| Formula | Symmetry | System | Theory | Result |
|---|---|---|---|---|
| ZnCo4Si3 | R3, No. 146 | - | HSEsol | DOS within ~0.4 eV of E_F 0.178 states/eV per atom; electron spin polarization in an energy window around E_F -26.06 %; largest single-site spin moment (m_max) 0.852 μ_B |
| IrCo5 | Cm | neutral Ir-on-Co antisite (site 4 of 5), 36-atom cell | r²SCAN | DOS within ~0.4 eV of E_F 0.847 states/eV per atom; electron spin polarization in an energy window around E_F -51.11 %; net spin magnetisation per cell 55.8 μ_B; largest single-site spin moment (m_max) 1.966 μ_B |
| GaCuAuSc | F-43m, No. 216 | Pd_Cu defect, sublattice concentration 1/8 | r2SCAN+SOC | DOS within ~0.4 eV of E_F 0.360 states/eV per atom |
| NbSn2S3Se3 | P3m1 | As substituting for Se (site 1 of 3), 1 in 12 | HSE06+D3(BJ) | DOS within ~0.4 eV of E_F 0.165 states/eV per atom |
| Mo2WZrS8 | P-6m2, No. 187 | Fe_Mo defect, sublattice concentration 1/6 | HSE06 | DOS within ~0.4 eV of E_F 0.131 states/eV per atom; electron spin polarization in an energy window around E_F 17.52 %; net spin magnetisation per cell 1.987 μ_B; largest single-site spin moment (m_max) 2.398 μ_B |
| spinel Co2NiS4 | - | v_Ni[0] defect, 28 atoms per supercell | r²SCAN | DOS within ~0.4 eV of E_F 0.562 states/eV per atom |
| Ti2Te | I4/mmm, No. 139 | H_i[0] defect, 27 atoms per supercell | GGA-PBEsol | DOS within ~0.4 eV of E_F 0.858 states/eV per atom |
| Al3PdTa2 | P6_3/mmc, No. 194 | - | HSE06 | DOS within ~0.4 eV of E_F 0.290 states/eV per atom |
| CaAg2IrF8 | P2/m | neutral Ag vacancy, 36-atom cell | HSE06 | DOS within ~0.4 eV of E_F 0.136 states/eV per atom; electron spin polarization in an energy window around E_F -71.61 %; net spin magnetisation per cell 4 μ_B; largest single-site spin moment (m_max) 0.639 μ_B |
| Hf2Ti2SSe7 | P3m1 | - | HSE06+D3(BJ) | DOS within ~0.4 eV of E_F 0.060 states/eV per atom |
| Zn2AuY3 | P4/mmm, No. 123 | v_Zn[0] defect, 24 atoms per supercell | GGA-PBEsol | DOS within ~0.4 eV of E_F 0.838 states/eV per atom |
| PtIr9W2 | P4/mmm, No. 123 | v_Ir[0] defect (site 3 of 4), 48 atoms per supercell | GGA-PBEsol | DOS within ~0.4 eV of E_F 0.713 states/eV per atom |
| In2Au3Pd4 | C2/m, No. 12 | v_Pd[0] defect (next to 6 Au, 3 In and 3 Pd), 36 atoms per supercell | r²SCAN | DOS within ~0.4 eV of E_F 0.325 states/eV per atom |
| Pd6MoTi | Pmm2, No. 25 | v_Mo[0] defect, 32 atoms per supercell | HSEsol | DOS within ~0.4 eV of E_F 0.455 states/eV per atom |
| CdSiAs2 | P-4m2 | neutral Cd vacancy, 32-atom cell | r2SCAN+SOC | DOS within ~0.4 eV of E_F 0.246 states/eV per atom |
| CaCo2Si2N | I4/mmm | O substituting for N, 1 in 5 | HSE06 | DOS within ~0.4 eV of E_F 0.351 states/eV per atom |
| Co3Ru3WTi | P4mm, No. 99 | - | HSE06 | DOS within ~0.4 eV of E_F 0.671 states/eV per atom |
| CrV2S4 | P-1 | - | LDA | DOS within ~0.4 eV of E_F 0.587 states/eV per atom; largest single-site spin moment (m_max) 2.524 μ_B |
| ScRuGa | P-62m | neutral Sc vacancy, 27-atom cell | rMS-RPBEl | DOS within ~0.4 eV of E_F 0.550 states/eV per atom |
| Al16Ru7Ti6 | Fm-3m, No. 225 | v_Ru[0] defect (site 1 of 2), 29 atoms per supercell | LAK | DOS within ~0.4 eV of E_F 0.698 states/eV per atom |
| NiCdPd10 | C2/m, No. 12 | - | HSE06 | DOS within ~0.4 eV of E_F 0.563 states/eV per atom; electron spin polarization in an energy window around E_F -48.99 %; largest single-site spin moment (m_max) 1.599 μ_B; ΔH_mix relative to Pd5Ni (C2/m) and Pd5Cd (C2/m) -2.843 meV atom⁻¹ |
| Cs2MoF6 | P-3m1 | - | GGA-PBEsol | DOS within ~0.4 eV of E_F 0.464 states/eV per atom; electron spin polarization in an energy window around E_F 100 %; largest single-site spin moment (m_max) 1.227 μ_B |
| TaNbW14 | Cmmm | neutral W vacancy (site 3 of 6), 32-atom cell | r²SCAN | DOS within ~0.4 eV of E_F 0.467 states/eV per atom |
| Mg3In2Sn3 | P-1 | - | GGA-PBEsol | DOS within ~0.4 eV of E_F 0.414 states/eV per atom |